DFT results

At the LDA (VWN) level, bcc elemental iron in Im$\bar{3}$m (+1% biaxial strain parallel to (110)) shows a density of states N(E) averaged over approximately E$_F$ ± 0.2 eV of 0.994 states/eV per atom, a Fermi-surface average of v$_F$ of 4.100 10⁵ m/s, a near-E$_F$ spin polarization of 41.28 % and a maximum spin magnetic moment on a single atom of 2.095 μ_B. In the lab, unstrained Fe (bcc, Im-3m) shows an ordered moment of 2.22 μB (for Fe, polarised neutron diffraction).

At the PBE0-1/3 level, C6H20Cl2N2O10 in C2/c (at 3 GPa) shows a theoretical smallest valence-to-conduction band gap at the same k-point of 9.721 eV.